methylated amorphous SiO2 (a model of SiOCH), with 2.8 Si-CH3 and 1.4 OH per nm², carrying the product of O-H* + Ru(acac)2(CO)2 → O-Ru(acac)(CO)2* + Hacac, reaction Ru(acac)(CO)2* + H2 → RuH(CO)2* + Hacac, 1.45 nm² periodic slab, gas held at 10 Pa by transition-state theory on rev-vdW-DF2//r2SCAN+rVV10 (remark: not checked against measurements; one patch of a glass that a learned potential made; the slab may have a lower form) -> Arrhenius activation energy referenced to the adsorbed state at 250 °C 0.74 eV, log10 of the rate constant from the adsorbed state in s⁻¹ at 250 °C 5.5, log10 of the back-reaction rate constant in s⁻¹ at 250 °C 3.1, Ea,des of the gaseous product at 250 °C (Arrhenius) 1.22 eV, log10 of the first-order rate constant for desorption of the gaseous product in s⁻¹ at 250 °C 6.3, log10 of the reactive uptake coefficient at 250 °C -7.1
bare Ru(0001), reaction Rh(acac)3 → C15H20O6Rh* + H* (by C-H scission; Rh(acac)3 = tris(acetylacetonato)rhodium), 1.57 nm² cell, gas at 10 Pa by transition-state theory on rev-vdW-DF2//r2SCAN+rVV10 (remark: this method missed its lab check on sticking probabilities; crowded by its periodic images; the adsorbed molecule has a nearly broken bond; with estimated vibrations) -> Arrhenius activation energy referenced to the adsorbed state at 250 °C 0.82 eV, log10 of the rate constant from the adsorbed state in s⁻¹ at 250 °C 5.1
a-HfO₂ with a surface OH coverage of 6.7 per nm², reaction O-H* + Hf(NMe2)4 → O-Hf(NMe2)3* + HNMe2 (Hf(NMe2)4 = tetrakis(dimethylamido)hafnium) at a full inhibitor layer of CF3C2H4SH (bound by CF3C2H4SH + OH* → C3H4SF3* + H2O; 3.3 per nm²), 1.19 nm² periodic slab, gas held at 10 Pa by transition-state theory on optB88-vdW//r2SCAN+rVV10 (remark: not checked against measurements; an unconfirmed saddle; one patch of a glass that a learned potential made; with estimated vibrations) -> Arrhenius activation energy referenced to the adsorbed state at 250 °C 0.68 eV, log10 of the rate constant from the adsorbed state in s⁻¹ at 250 °C 0.6, log10 of the back-reaction rate constant in s⁻¹ at 250 °C 10.8, log10 of the reactive uptake coefficient at 250 °C -9.3
bare W(110), reaction MoCl5 → MoCl4* + Cl* at a full inhibitor layer of CF3C2H4SH (bound by CF3C2H4SH → C3H4SF3* + ½ H2; 6.1 per nm²), 1.48 nm² cell, gas at 10 Pa by transition-state theory on rev-vdW-DF2//r2SCAN+rVV10 (remark: not checked against measurements; an inhibitor lifts off the surface, over an unknown barrier; from a constrained structure, not a true saddle; includes a rearrangement of the surface; the inhibitors move aside, over an unknown barrier; the top may be a constrained point on the way into the layer; with estimated vibrations) -> Arrhenius activation energy referenced to the adsorbed state at 400 °C 3.80 eV, log10 of the rate constant from the adsorbed state in s⁻¹ at 400 °C -16.7, log10 of the reactive uptake coefficient at 400 °C -32.5
bare TiN(100) surface, reaction Mo(CO)6 → Mo(CO)5* + CO* at a full inhibitor layer of (dimethylamino)dimethyl(octyl)silane (bound by SiMe2(nOct)(NMe2) → SiC12H28N* + ½ H2; 1.1 per nm²), 1.78 nm² periodic slab, gas held at 10 Pa by transition-state theory on r2SCAN+rVV10 (remark: not checked against measurements; from a constrained structure, not a true saddle; with estimated vibrations) -> Arrhenius activation energy referenced to the adsorbed state at 250 °C 0.33 eV, base-10 logarithm of the Arrhenius A factor for reaction from the adsorbed precursor state in s⁻¹ at 250 °C 13.1, log10 of the rate constant from the adsorbed state in s⁻¹ at 250 °C 9.9, log₁₀ of the forward reaction rate per surface site (s⁻¹) at 250 °C, back reaction ignored 4.2
pristine Cu(111), reaction [C2H3O2]* + Ru(PhEt)(Et-chd) → [C2H3O2]Ru(PhEt)* + Et-chd (Ru(PhEt)(Et-chd) = (1-ethyl-1,4-cyclohexadiene)(ethylbenzene)ruthenium) at a full inhibitor layer of acetic acid (bound by AcOH → C2H3O2* + ½ H2; 6.7 per nm²), 1.48 nm² periodic slab, gas held at 10 Pa by transition-state theory on r2SCAN+rVV10 (remark: not checked against measurements; from a constrained structure, not a true saddle; the true top may be higher; with estimated vibrations) -> Arrhenius activation energy referenced to the adsorbed state at 250 °C 1.98 eV, base-10 logarithm of the Arrhenius A factor for reaction from the adsorbed precursor state in s⁻¹ at 250 °C 15.9, log10 of the rate constant from the adsorbed state in s⁻¹ at 250 °C -3.2, log10 of the reactive uptake coefficient at 250 °C -17.5
pristine Mo(110), reaction [C2H5S]* + Mo(CO)6 → [C2H5S]Mo(CO)5* + CO at a full inhibitor layer of diethyl sulfide (bound by Et2S → C2H5S* + C2H5*; 2.6 per nm²), 1.54 nm² periodic slab, gas held at 10 Pa by transition-state theory on r2SCAN+rVV10 (remark: not checked against measurements; from a constrained structure, not a true saddle; with estimated vibrations) -> Arrhenius activation energy referenced to the adsorbed state at 250 °C 0.80 eV, base-10 logarithm of the Arrhenius A factor for reaction from the adsorbed precursor state in s⁻¹ at 250 °C 9.0, log10 of the rate constant from the adsorbed state in s⁻¹ at 250 °C 1.3, log10 of the back-reaction rate constant in s⁻¹ at 250 °C 9.5, log10 of the reactive uptake coefficient at 250 °C -11.5